First-principles data

Formula & Case & Functional & Remark & Result \\
\hline
nitrided SiO2 on Si(001) & Si dangling bond (backed by three Si) (charge -1; 1.0 Å into the Si from the interface; nearest its centre are Si at 0.0 Å, Si at 2.4 Å and Si at 2.4 Å) in a stack & PBEsol on HSE06 geometries & atoms' shifts narrowly missed their lab check; one small model of the interface & initial-state O 1s binding energy shift due to the defect, for a single atom 3.8 Å from the defect centre -0.38 eV; initial-state ΔBE(Si 2p) due to the defect (single atom, lower ΔBE of 2 site types 3.9 Å from defect center) -0.45 eV; initial-state contribution to the defect-induced Si 2p binding-energy shift ΔE$_B$ of an individual atom 3.9 Å from the defect center (algebraically higher of 2 distinct shifts at that distance) -0.34 eV; initial-state O 1s binding energy shift due to the defect, for a single atom 3.9 Å from the defect centre -0.35 eV; initial-state contribution to the defect-induced Si 2p binding-energy shift ΔE$_B$, averaged over 3 atoms at a distance of 4.0 Å from the defect center -0.37 eV \\
amorphous SiO$_2$ capped with amorphous HfO$_2$ & O vacancy (charge +2; 0.3 Å into the amorphous HfO2 from the interface; nearest its centre are O at 1.5 Å, Hf at 2.0 Å and Si at 2.1 Å) in a stack & PBEsol on HSE06 geometries & atoms' shifts narrowly missed their lab check; one small model of the interface; includes a wider rearrangement of the stack; atoms move off their sites & initial-state ΔBE(O 1s) due to the defect (single atom, lower ΔBE of 2 site types 3.4 Å from defect center) 0.17 eV; initial-state contribution to the defect-induced O 1s binding-energy shift ΔE$_B$ of an individual atom 3.4 Å from the defect center (algebraically higher of 2 distinct shifts at that distance) 1.28 eV; initial-state Hf 4f binding energy shift due to the defect, for a single atom 3.5 Å from the defect centre 0.27 eV; initial-state O 1s binding energy shift due to the defect, for a single atom 3.6 Å from the defect centre 0.58 eV; initial-state Hf 4f binding energy shift due to the defect, for a single atom 3.8 Å from the defect centre 0.30 eV \\